SrCdO2 (I41/amd)
functional: DFT-r2SCAN
E_form: -2.11 eV atom⁻¹